| formula | symmetry | case | method | remark | result |
|---|---|---|---|---|---|
| adsorbed palladium cluster of 6 atoms on the clean Ta-terminated θ-TaN(0001) surface | - | lowest-energy structure found, unreacted with the surface | RPBE | the same calculation in r2SCAN+rVV10 missed its lab check; a larger cell may hold a lower, longer shape; this method wrongly makes the bulk metal magnetic | E_form per atom (vs. bulk metal) -1.16 eV |
| clean Mo(110) vs. β-Si3N4(0001) bearing 6.0 OH/nm² and 6.0 NH/nm² | - | initial uptake of MoCl5 after the inhibitor 3-hexyne (100 Pa; a layer with a one-molecule gap in each cell wherever it stays), gas-phase precursor at a pressure of 10 Pa | transition-state theory on optB88-vdW//r2SCAN+rVV10 (no better than guessing on published processes) | r2SCAN+rVV10 missed its lab check on sticking probabilities; first steps on ideal surfaces, not a film's selectivity; the slab has a lower form; this approach missed its lab check on selectivity; uptake on Mo(110) may be too high; uptake on hydroxylated Si3N4 may be too high | log₁₀ of the uptake-rate ratio of Mo(110) to hydroxylated Si3N4 at 400 °C 4.2; log₁₀ of the uptake-rate ratio of Mo(110) to hydroxylated Si3N4 at 550 °C 4.2 |
| gaseous MoCp(CO)3 | - | name: tricarbonyl(cyclopentadienyl)molybdenum | ωB97M-V//ωB97X-D3(BJ) | spin-contaminated | Mo 4d character of the vertically ionized orbital 58 %; C 2p character of the vertically ionized orbital 24 %; O 2p character of the vertically ionized orbital 13 %; √⟨r²⟩ of the orbital emptied upon vertical ionization 1.8 Å |
| monoclinic hafnium dioxide | P21/c | P_O defect, O site surrounded by 3 Hf atoms averaging 2.08 Å away, m_tot(q = +7) = 0 μB, m_tot(q = +6) = 1 μB | DD-r2SCAN | it has rearranged away from the named sites; one charge is never the lowest (negative U); an unsure charge correction | generalized coordinate change ΔQ, charge states +7/+6 3.86 amu^½ Å; maximum atomic displacement between charge states +7 and +6 0.51 Å |
| polar orthorhombic (Pca21) ZrO2 with Mg on 3.12% of the cation sites and compensating vacancies on 1.56% of the O sites | - | (001) film at -1% biaxial strain, one quasi-random Zr31MgO63 cell | DFT-r2SCAN | not checked against measurements | a-axis lattice constant 5.224 Å; lattice parameter b 5.019 Å; cell length c 5.139 Å |
| tetragonal titanium monoaluminide | P4/mmm | free-standing [001] nanowire (d = 0.45 nm), indices of the four-atom cell, 4 atoms per repeat, as Al2Ti2 | PBEsol on rescaled r2SCAN geometries | - | DOS at E_F 0.602 states/(eV atom) |
| hexagonal YPdTl | P-62m | geometry optimized at the r²SCAN level | PBEsol + Boltzmann transport with a constant mean free path | not checked against measurements | [ρ(B) − ρ(0)]/ρ(0) (orbital, B ⊥ J, mean of three axes, Bλ = 100 T nm) 3.3 %; [ρ(B) − ρ(0)]/ρ(0) (orbital, B ⊥ J, mean of three axes, Bλ = 1000 T nm) 67 %; longitudinal orbital magnetoresistance Δρ/ρ at Bℓ = 100 T nm, averaged over three axes 1.3 %; longitudinal orbital magnetoresistance Δρ/ρ at Bℓ = 1000 T nm, averaged over three axes 20 % |
| gas-phase reaction ZnH(CF3) → ZnH + CF3 | - | - | a collision-limit estimate on PBE0-D3(BJ) | not checked against measurements | log₁₀ of the upper-bound high-pressure-limit rate coefficient in s⁻¹ at 200 °C -13.8; log₁₀ of the upper-bound high-pressure-limit rate coefficient in s⁻¹ at 300 °C -8.4; log₁₀ of the upper-bound high-pressure-limit rate coefficient in s⁻¹ at 400 °C -4.5 |
| layered hexagonal ZnO doped with 58.3 cat% Mg, held flat | - | stress-free, Mg28Zn20O48 SQS supercell, one configuration | HSE06 on r2SCAN+rVV10 geometries | this method missed its lab check | computed E_gap (counting any defect levels) 3.62 eV |
| SiH2F* dissociation into SiHF* and H* on the Si-terminated C49-TiSi2(021) surface (a < c < b) | - | - | harmonic transition-state theory on r2SCAN+rVV10//rev-vdW-DF2 | the same calculation in rev-vdW-DF2 missed its lab check on barriers; the surface itself rearranges | log10 of the forward rate constant in s⁻¹ at 200 °C 8.5; log10 of the forward rate constant in s⁻¹ at 300 °C 9.2; log10 of the forward rate constant in s⁻¹ at 400 °C 9.7; log10 of the reverse reaction rate per site in s⁻¹ at unit coverages and 300 °C 6.7 |
| c-boron monophosphide | - | W_B defect, q = +1, 2 unpaired spins, without phonon-carrier scattering | HSE06 (partly with r2SCAN force constants) + T-matrix and Boltzmann transport | the same calculation in r2SCAN missed its lab check on dopants that give free carriers; leaves out scattering by the defect's spin or reorientation; from a small supercell, whose images affect the defect strongly | critical defect density n_c for a 10% loss of lattice thermal conductivity (LTC) at 300 K 1.1e+18 cm^-3; critical defect density n_c for a 50% loss of lattice thermal conductivity (LTC) at 300 K 1.7e+19 cm^-3 |
| Al substituting for Zr paired with an O vacancy at the 180° domain wall on (010) in polar orthorhombic (Pca2₁) ZrO2 | - | opposite sign of tetragonal distortion in the two domains, no polar-layer offset, local Pbca structure, defect of charge +1 at fractional coordinates (0, 0, 0) and (-0.25, -0.25, 0.25) of the paraelectric parent, 3-coordinated oxygen site, wall area 54 Å² per defect | LDA on r2SCAN+rVV10 geometries | not checked against measurements; uncorrected for its images' field, which can attract the wall | defect binding energy at the domain wall, where positive values favour binding 0.035 eV; magnitude of the defect energy difference between the two domains 0.001 eV |
| fluorine–nickel neutral-atom pair in isolation | - | lowest-energy state found, separate α and β spatial orbitals | scalar-relativistic r2SCAN | - | expectation value of the total spin-squared operator S² at r = 0.4 Å 0.77; expectation value of the total spin-squared operator S² at r = 0.45 Å 0.77; expectation value of the total spin-squared operator S² at r = 0.5 Å 0.77; expectation value of the total spin-squared operator S² at r = 0.6 Å 0.76; expectation value of the total spin-squared operator S² at r = 0.7 Å 0.77; expectation value of the total spin-squared operator S² at r = 0.8 Å 0.78 |
| amorphous mixed oxide of indium, gallium and zinc in the atomic proportions 3:1:2 | - | hydroxyl's O at an O vacancy holding two H (charge +2) | LAK on r2SCAN geometries | such values missed their lab check; a learned potential made the glass; some sites include a lasting rearrangement of the glass | ¹⁷O C_Q magnitude (mean of 5 sites) 5.30 MHz; lowest absolute value of C_Q(¹⁷O) across 5 sites 3.50 MHz; maximum absolute nuclear quadrupole coupling constant C_Q of oxygen-17 among 5 sites 6.90 MHz; site-to-site variation in the absolute ¹⁷O quadrupole coupling constant C_Q (1σ, 5 sites) 1.33 MHz |
| Si0.5Ge0.5(100)-(2×1), with one H on each dimer atom | - | cell's unreacted Si-H bonds (1, held in place) around the step Si-H* + Hf(NMe2)4 → Si-Hf(NMe2)3* + HNMe2, 1.2 nm² cell | PBEsol Born charges | not checked against measurements; one random arrangement of the alloy; the product may have lower forms; rough, from few k-points | total stretching-mode intensity I_IR after the reaction step (surface-normal field) 8 km/mol |
| aqueous cleavage of the Si-Si bond of Si(SiH3)(CH3)(OH)-SiH3 (a cluster model of silicon with carbon) by F⁻ | - | 3 extra explicit H2O, [etchant] = 1 M, associative pathway | ωB97M-V/C-PCM//B3LYP-D4 | this method missed its lab check | ΔG_RC relative to isolated reactants (T = 25 °C) 21.7 kJ mol⁻¹; first transition-state free energy referenced to the reactants at infinite separation (silicon–fluorine bond formation, 25 °C) 48.2 kJ mol⁻¹; relative free energy ΔG of the adduct IM1 at 25 °C (separated reactants taken as zero) 40.8 kJ mol⁻¹; ΔG(separated reactants → TS2) for Si–Si bond cleavage at 25 °C 49.1 kJ mol⁻¹; G(INT2) − G(separated reactants) at 25 °C (bond broken, new group on the center) 32.5 kJ mol⁻¹; ΔG‡ for H transfer via TS3 measured from the separated reactants at 25 °C 36.4 kJ mol⁻¹ |
| bare amorphous InGaZnO4 | - | C atom (bonded to O, and to O and Ga of the surface) of intact adsorbed CO, coverage 0.86 per nm² | r2SCAN on r2SCAN+rVV10 geometries | one small patch, and a learned potential made the glass; a bond of the surface opens | ground-state Bader charge of C 1.35 e; Bader charge on C in the core-hole state, including the charge of the hole 0.48 e; adsorbate Bader electron gain in the core-hole state (overstates charge transfer) 1.07 |
| cubic palladium | Fm-3m | migration of the Cl interstitial, Cl2 atmosphere at 1 bar, treated as a dilute solid solution with no compound precipitation | RPBE + harmonic transition-state theory on rescaled r2SCAN geometries and vibrations | not checked against measurements; run without spin, though r2SCAN would give the crystal moments | log₁₀ of the permeability Φ (atoms m⁻¹ s⁻¹) at 100 °C -32.5; log₁₀ of the permeability Φ (atoms m⁻¹ s⁻¹) at 400 °C -10.1; log₁₀ of the permeability Φ (atoms m⁻¹ s⁻¹) at 800 °C 0.3 |
| amorphous Al2O3 film with Mo(110) top and bottom electrodes and 6.2 × 10¹⁴ cm⁻² of extra oxygen | - | Mo atom (bonded to 2 O at 2.10 to 2.28 Å, 1 N at 2.11 Å and 4 Mo at 2.77 to 3.27 Å; bonded to the added N; in the electrode's outer plane) at interstitial N (1.3 Å outside the electrode's outer plane) in a stack | PBEsol ΔSCF on r2SCAN geometries | atoms' shifts narrowly missed their lab check; one small model of the interface; the stack has a lower, rebuilt form; includes a wider rearrangement of the stack | change in the same atom's Mo 3d binding energy on introducing the defect 0.44 eV; initial-state term of ΔE_B(Mo 3d) relative to the same atom in the defect-free model 0.45 eV; screening part of the defect-induced Mo 3d core-level shift (same atom, with vs. without the defect) -0.01 eV |
| gas-phase dissociative electron attachment e⁻ + SbH2(SiMe3) → SbH2⁻ + SiMe3 | - | - | B2GP-PLYP-D3(BJ)//ωB97X-D3(BJ) | not checked against measurements | thermodynamic energy threshold E_thr at 0 K 1.37 eV |
| magnesia | - | O_i defect, charge 0, atom: O with 1 O at 1.43 Å and 3 Mg at 1.92 Å, part of the defect | r2SCAN ΔSCF | such values missed their lab check | E_B(O 1s) − E_B(O 1s, perfect crystal) 1.90 eV; O 1s initial-state CLS vs. defect-free bulk 1.62 eV; final-state term of the O 1s CLS (referenced to the defect-free bulk) 0.28 eV |
| Ti(NH3)I4(ads) → Ti(NH3)I3(ads) + I(ads) on TiN(100) with mixed N/Ti termination | - | - | harmonic transition-state theory on r2SCAN+rVV10//rev-vdW-DF2 | the same calculation in rev-vdW-DF2 missed its lab check on barriers | log10 of the forward rate constant in s⁻¹ at 200 °C 7.0; log10 of the forward rate constant in s⁻¹ at 300 °C 7.9; log10 of the forward rate constant in s⁻¹ at 400 °C 8.6; log10 of the reverse reaction rate per site in s⁻¹ at unit coverages and 300 °C 9.4 |
| α-cristobalite SiO2(101) surface with a single-silanol density of 4.9 nm⁻² | - | reaction O-SiMe3* + MoO2Cl2 → O-MoO2Cl* + SiMe3Cl (inhibitor's displacement; following O-H* + SiMe3(NMe2) → O-SiMe3* + HNMe2; the grafted Si is bonded to one O of the surface), 1.63 nm² simulation cell | transition-state theory on RPBE//r2SCAN+rVV10 | not checked against measurements | common logarithm of the barrier-crossing frequency per free site, in s⁻¹, from the gas at 1 Torr and 100 °C -41.9; common logarithm of the barrier-crossing frequency per free site, in s⁻¹, from the gas at 1 Torr and 200 °C -33.3; common logarithm of the barrier-crossing frequency per free site, in s⁻¹, from the gas at 1 Torr and 300 °C -27.7; common logarithm of the barrier-crossing frequency per free site, in s⁻¹, from the gas at 1 Torr and 400 °C -23.7 |
| Br-covered Ru(0001) at a coverage of 5.3 Br atoms/nm², starting from the clean surface | - | in-plane supercell area: 0.76 nm2 | r2SCAN+rVV10 | - | n_bb,broken per simulation cell 0.0 |